rev-vdW-DF2 gives C6H6/MoSi2(110) (tetragonal phase, Mo/Si-terminated) a longest C-C bond length within the adsorbate of 1.41 Å.
rev-vdW-DF2 gives c-CH2CH2CH2CH2CH2/Pt(111) a longest C-C bond length within the adsorbate of 1.55 Å.